H2 on the fluorinated (001) surface of monoclinic HfO2 carrying 7.6 bridging F atoms per nm², non-dissociative adsorption, θ = 0.95 nm⁻²; r2SCAN+rVV10 (remark: one of several forms of this termination; the surface is metastable, as it has a lower form); net Bader charge of the adsorbate: 0.02 e; change in vacuum level on adsorption: -0.16 eV
CH4 on W(110) with one threefold-hollow O per two surface W atoms in a (2×1) arrangement, non-dissociative adsorption, θ = 0.88 nm⁻²; r2SCAN+rVV10; net Bader charge of the adsorbate: -0.01 e; work function change upon adsorption: -0.11 eV
P(NMe2)3 adsorbed on hydroxylated α-Al2O3(0001), with 15.3 bridging OH per nm², coverage 0.73 per nm², intact; r2SCAN+rVV10; net Bader charge of the adsorbate: 0.06 e; change in vacuum level on adsorption: 0.10 eV
BMe3 adsorbed on Ru(0001), with a full layer of H in fcc hollows, coverage 0.99 per nm², intact; r2SCAN+rVV10; net Bader charge of the adsorbate: -0.03 e; work function change upon adsorption: -0.17 eV
atomic H adsorbed on fluorinated hexagonal La2O3(0001), with 15.0 F per nm², surface coverage 0.83 /nm²; r2SCAN+rVV10 (remark: one of several forms of this termination; the surface is metastable, as it has a lower form); net Bader charge of the adsorbate: 0.57 e; change in vacuum level on adsorption: -0.17 eV; modulus of the adsorbate's Hirshfeld-projected spin magnetic moment: 0.00 Bohr magnetons
CNH* on Co/Si-terminated CoSi2(110); rev-vdW-DF2; net Bader charge of the adsorbate: -0.14 e; Δφ on adsorption at 1.21 nm² per adsorbate: -0.57 eV; largest harmonic frequency of the adsorbed species: 3628 cm-1
Ni(CO)2 adsorbed on Si-terminated NiSi2(111); rev-vdW-DF2; net Bader charge of the adsorbate: -0.21 e; Δφ on adsorption at 1.15 nm² per adsorbate: 0.26 eV; largest harmonic frequency of the adsorbed species: 2008 cm-1
InCl3 adsorbed on hydroxylated α-quartz SiO2(0001) with 9.7 geminal OH groups per nm², non-dissociative adsorption, θ = 0.70 nm⁻²; r2SCAN+rVV10; net Bader charge of the adsorbate: -0.04 e; change in vacuum level on adsorption: 0.43 eV